Calculated properties

## Ba1 Sr4 Zn1 (P4/mmm), point defect In_{Zn}, 1/4 substitution
MACE-MPA-0 (machine-learned potential) results
energy of substitution: -0.6 eV

## molybdenum iron boride (Mo2FeB2) (P4/mbm)
MGGAC results
electronic density of states near the Fermi level (within about 0.4 eV): 0.457 states/eV per atom
spin polarisation near the Fermi level: 6.38 %
largest atomic spin magnetic moment: 2.274 μB

## Ba2MgGa4Al3 (C222), Ge substituting for Ga (site 3 of 3), 1 in 12
r2SCAN+rVV10+SOC results
remark: doubtful: it includes the strain energy of another functional's geometry
energy of substitution: -0.3 eV

## Bi1 Hf6 Pt1 (Pm-3), neutral point defect V_{Bi}, pure-element reservoirs, 32-atom supercell
MS1 results
remark: doubtful: it includes the strain energy of another functional's geometry
E_form: 3.6 eV

## zinc telluride (ZnTe) (P6_422), (11-20)-oriented surface, 5.0 Å thick film
HISS results
ionization potential: 5.6 eV
expt.: ZnTe (phase not stated): ionisation energy 5.76 eV (photothreshold)

## Al2 Co3 Mo3 (R32)
SOGGA results
electronic density of states near the Fermi level (within about 0.2 eV): 0.883 states/eV per atom

## Al2 K1 Nb1 O6 (C2/c), neutral point defect V_{Nb}, pure-element reservoirs, 40-atom supercell
AM05 results
remark: doubtful: it includes the strain energy of another functional's geometry
E_form: 15.9 eV

## Ge1 La1 Ta1(100) (P4/nmm), 4.0 Å thick film
BEEF-vdW results
electronic density of states near the Fermi level (within about 0.2 eV): 1.085 states/eV per atom

## Co1 Ir1 Mg1 Zr1 (F-43m), point defect Ni_{Co}, 1/8 substitution
HSEsol results
remark: doubtful
net spin magnetic moment per cell: 1.784 μB

## Bi3 Co1 La9 Ni2 (P-3m1)
N12 results
remark: doubtful: it includes the strain energy of another functional's geometry
ΔE_mix vs. Pm-3m La3CoBi and Pm-3m La3NiBi: 0.950 meV per atom

## Ta6PdRhPt4 (I4/mmm)
optB86b-vdW results
remark: doubtful: it includes the strain energy of another functional's geometry
ΔE_mix vs. P4/mmm Ta3RhPt2 and P4/mmm Ta3PdPt2: -0.764 meV per atom

## Pt3 Ti2 Zn1(100) (C2/m), 8.2 Å thick film
MACE-MPA-0 (machine-learned potential) results
surface energy γ: 1.7 J/m^2